Computed values

Calculations on the ligand transfer F* + Zn(C2H5)2 → C2H5* + ZnF(C2H5), which hands C2H5 to a top Zn atom (originally bonded to 4 F and 1 O) on fluorinated hexagonal wurtzite (P6_3mc) ZnO(10-10) with 11.9 F/nm² (A = 1.34 nm² per surface cell) with r2SCAN+rVV10 (remark: other bonds change too; the surface is metastable, as it has a lower form) yield a C-Zn distance of the newly formed bond in the product of 2.16 Å.